Computed values

[PBEsol] 2H-tungsten diselenide (P6₃/mmc), complex formed by a phosphorus-for-selenium substitution and a chlorine-for-selenium substitution (P_Se–Cl_Se), 2H, expt. lattice, q = 0, defect point group C_3v: mean distance from P to 3 W neighbours (for the defect's P) = 2.439 Å, mean distance from Cl to 3 W neighbours (for the defect's Cl) = 2.446 Å